Computed values

rev-vdW-DF2 run on InSb3Se3TeS2, sheet (remark: doubtful: it includes the strain energy of another functional's geometry) finished: mixing enthalpy ΔH_mix with respect to InSb₃Se₃Te₃ and InSb₃Se₃S₃ in the same 2D structure = 28.75 meV atom⁻¹